DFT results

Task: estimate the r2SCAN result for a Ga atom (bonded to 5 O; to 6 O without the defect; 2.33 Å from the defect) at an O vacancy holding one H (charge -1; as H on metal; the missing O was bonded to 2 In, 1 Ga and 1 Zn; nearest metals In at 1.3 Å, In at 2.1 Å, Ga at 2.3 Å, Zn at 2.7 Å and Ga at 3.4 Å) in a-InGaZnO4 obtained at a quenching rate of 3 K ps⁻¹ (remark: not checked against measurements; a learned potential made the glass; metals trap two of the electrons, and in HSE06 such forms are almost never as stable as charge +1; without the cell's charged background, about 0.2 eV higher per unit of positive charge; with the core hole its sign may differ).
Answer: initial-state Ga 1s binding-energy shift (relative to its element's mean in the defect-free film) 0.51 eV and initial-state Ga 1s binding-energy shift (relative to the same atom without the defect) 0.41 eV

Task: estimate the HSE06 result for the Al_Si–F_i complex in alpha-quartz SiO2 [P3221, no. 154] (charge +1, spin 1/2, about C1 symmetry, nucleus: Al with 4 O at 1.66 to 1.86 Å, part of the defect, 1.74 Å from the atom with the most spin) (remark: a lower, rearranged state exists; HSE06, which gave the structure, may spread the hole too far).
Answer: quadrupole coupling eQVzz/h of ²⁷Al -18.7 MHz, field-gradient asymmetry η 0.69, net spin on the atom (in its Voronoi cell) -0.014 electrons, net s spin on the atom (in its PAW sphere) -0.004 electrons, net p spin on the atom (in its PAW sphere) -0.009 electrons and net d spin on the atom (in its PAW sphere) -0.001 electrons

Task: estimate the harmonic transition-state theory on rev-vdW-DF2 result for AlCl4* dissociation to AlCl3* + Cl* on the CoAl(110) surface exposing both Al and Co (remark: this method missed its lab check on barriers; a bond is so stretched that an adsorbate may be little more than its pieces; the barrier may be too low, as DFT didn't follow the whole path).
Answer: log10 of the forward rate constant in s⁻¹ (200 °C) 9.3, log10 of the forward rate constant in s⁻¹ (300 °C) 9.8 and log10 of the forward rate constant in s⁻¹ (400 °C) 10.2

Q: What does r2SCAN+rVV10 give for a 4-atom Ag cluster on CH3-terminated Si(111), with one CH3 per top-layer Si atom (most stable 3D or vertical isomer)?
A: The shortest Ag-Ag distance within the cluster is 2.58 Å, the shortest distance to a surface H atom is 2.30 Å, the net Bader charge on the cluster is 0.00 e, the net Hirshfeld spin moment on the cluster is 0.0 μB and the adhesion energy against the free cluster frozen in this shape (positive if bound) is 0.77 eV.

Q: What does CCSD(T)//ωB97X-D3(BJ) give for the formation of the Ta(O)H⁺/O⁻ ion pair in electron collisions with free TaO2H molecules (remark: not checked against measurements; a ground state's spin is unsure)?
A: The thermochemical threshold energy at 0 K is 13.56 eV.

Task: estimate the r2SCAN on HSE06 geometries result for Pt on Si's site in beta-Si3N4 [P63/m] (charge -3, spin 1/2, about C1 symmetry, nucleus: N with 3 Si at 1.70 to 1.82 Å, 3.02 Å from the atom with the most spin) (remark: in a test radical the isotropic part was over 25% off the all-electron value).
Answer: isotropic ¹⁴N hyperfine coupling a 3.86 MHz and axial ¹⁴N hyperfine coupling b (A∥ = a + 2b) 0.63 MHz

Q: What does r2SCAN+rVV10 give for the reaction Hf(NMe2)4 → Hf(NMe2)3* + NMe2* (Hf(NMe2)4 = tetrakis(dimethylamido)hafnium) at a full inhibitor layer of acetylacetone (enol) (bound by Hacac → C5H7O2* + ½ H2; 2.5 per nm²), less one molecule per cell, on bare Ru(0001) (1.57 nm² cell) (remark: not checked against measurements; from a constrained structure, not a true saddle; the inhibitors move aside, over an unknown barrier)?
A: The transition-state energy (relative to the separated reactants) is 0.55 eV, the activation barrier (from the adsorbed state) is 1.61 eV and the shift of the transition-state energy by the inhibitor (inhibited less uninhibited surface, each at its best site) is 3.75 eV.

Q: What does HSE06 give for a (111) twinning interface in monoclinic HfO2 (remark: not checked against measurements)?
A: The work of separation is 1.64 J/m².